| crystal | space group | method | average nearest-neighbor distance at the 10-coordinate K site [Å] |
|---|---|---|---|
| ordered Cs$_{0.75}$K$_{0.25}$O$_{2}$ | C2, No. 5 | PBEsol | 2.829 |